Formula	Space group	Method	Result
FeNiPt2	P4/mmm, #123	r2SCAN+SOC	magnetic anisotropy constant 5.45 MJ/m³; magnetic anisotropy energy 0.92 meV per magnetic atom; magnetic anisotropy field 13 T; magnetic hardness parameter 2.51; bound on the energy product 216 kJ/m³; spin magnetisation 1.04 T
MnPd12Cu6	R-3, #148	r2SCAN meta-GGA	elastic constant (C11) 262 GPa; elastic constant (C12) 138 GPa; elastic constant (C13) 115 GPa; elastic constant (C33) 287 GPa; elastic constant (C44) 39.5 GPa; elastic constant (C14) 8.5 GPa
Sc4GeS2	Cmcm, #63	r2SCAN meta-GGA	reflectance (450 nm) 40 %; reflectance (550 nm) 39 %; reflectance (633 nm) 39 %; reflectance (650 nm) 40 %
Li2TiV3O8	R-3m	r2SCAN+U	states at the Fermi level 0.089 per eV per atom
FeCr3(PO4)6	P1, #1	HSE06 hybrid DFT	sizes of the largest moments within atomic spheres (Fe) 3.97 μB; sizes of the largest moments within atomic spheres (Cr) 1.69 μB; sizes of the largest moments within atomic spheres (O) 0.22 μB
Ag6AuBi	P-6m2, #187	r2SCAN meta-GGA	bulk modulus 93 GPa
Ba3FeSbO7	I4mm, #107	r2SCAN+U shifted to the HSE06 gap	refractive index at long wavelengths 2.03; electronic permittivity 4.12; refractive index at 589 nm 2.09; birefringence at long wavelengths 0.002; birefringence at 589 nm 0.007; onset of direct absorption at 1 per μm 3.23 eV
Y2MgAg4Al3	P-4m2, #115	r2SCAN meta-GGA	resistivity times mean free path along worst axis 15.7 ×10⁻¹⁶ Ω m²
TiTeS	P3m1, #156	r2SCAN+rVV10	field gradient Vzz (S) 0.25 ×10²¹ V/m²; field gradient's asymmetry (S) 0.00; quadrupole coupling size (S) 0.414 MHz; highest NQR line (S) 0.207 MHz
La3Mg3Co2	C2/m	r2SCAN meta-GGA	electrons per atom (filled shells, La 5d) 2.7; band centre from the Fermi level (filled shells, La 5d) -1.58 eV; electrons per atom (filled shells, La 4f) 0.2; band centre from the Fermi level (filled shells, La 4f) -1.29 eV; electrons per atom (filled shells, Co 3d) 7.9; band centre from the Fermi level (filled shells, Co 3d) -1.84 eV
manganese	Cmcm, #63	r2SCAN meta-GGA	mean spins with what they induce (Mn) 3.85 μB
PtAgAu2	Cm, #8	r2SCAN meta-GGA	mean Bader basin volume (Pt) 17.6 Å³; mean Bader basin volume (Ag) 14.8 Å³; mean Bader basin volume (Au) 17.4 Å³